First-principles data

cobalt diarsenide (CoAs2) (Pnnm, No. 58), after r2SCAN structural relaxation, unit cell with c < a < b
functional: PBEsol
vF (Fermi-surface average): 4.27 ×10⁵ m/s

LuCuSn (P6_3mc, No. 186), after r2SCAN structural relaxation
functional: PBEsol
vF (Fermi-surface average): 6.29 ×10⁵ m/s

InMo6S8 (R-3, No. 148), after r2SCAN structural relaxation
functional: r²SCAN
vF (Fermi-surface average): 2.24 ×10⁵ m/s

Li2AuGa (F-43m, No. 216), after r2SCAN structural relaxation
functional: r²SCAN
vF (Fermi-surface average): 11.3 ×10⁵ m/s

Y3Pd2 (R-3, No. 148), after r2SCAN structural relaxation
functional: r²SCAN
remark: a lower, magnetic state may exist
vF (Fermi-surface average): 1.97 ×10⁵ m/s

Mo2C (Pbcn), r2SCAN structure, axes a < c < b
functional: HSE06
vF (Fermi-surface average): 5.53 ×10⁵ m/s

Rb2LaNb2O7 (Cmcm, No. 63), r2SCAN-optimized geometry, lattice parameters a > b > c
functional: PBEsol
vF (Fermi-surface average): 5.51 ×10⁵ m/s

Zr5Sn3N (P6_3/mcm, No. 193), after r2SCAN structural relaxation
functional: PBEsol
vF (Fermi-surface average): 3.13 ×10⁵ m/s

full-Heusler Ni2TiIn, after r2SCAN structural relaxation
functional: PBEsol
remark: the lattice has imaginary phonons at 295 K in one or more functionals
vF (Fermi-surface average): 3.02 ×10⁵ m/s

beta-Pd2As, after r2SCAN structural relaxation
functional: r²SCAN+SOC
vF (Fermi-surface average): 4.82 ×10⁵ m/s

Sc5Re2C7 (Cmmm, No. 65), after r2SCAN structural relaxation, unit cell with c < a < b
functional: LAK
vF (Fermi-surface average): 5.19 ×10⁵ m/s

strontium disilicide (SrSi2) (P4_332, No. 212), after r2SCAN structural relaxation
functional: r²SCAN
remark: its Fermi surface is small, so slight doping could change this greatly; it has a gap, or nearly one, in some functional, so may be no metal
vF (Fermi-surface average): 2.74 ×10⁵ m/s

Ba2N (R-3m), r2SCAN structure
functional: r²SCAN+SOC
remark: without dispersion, so weakly bound layers or chains may lie too far apart
vF (Fermi-surface average): 3.65 ×10⁵ m/s

SrPt3Al2 (P6/mmm), r2SCAN structure
functional: LAK
vF (Fermi-surface average): 10.5 ×10⁵ m/s

Ca2Pd2Ge (Fdd2, No. 43), after r2SCAN structural relaxation, unit cell with c < a < b
functional: r²SCAN+SOC
vF (Fermi-surface average): 3.84 ×10⁵ m/s

LaPdHg (P-62m, No. 189), after r2SCAN structural relaxation
functional: LAK
vF (Fermi-surface average): 4.22 ×10⁵ m/s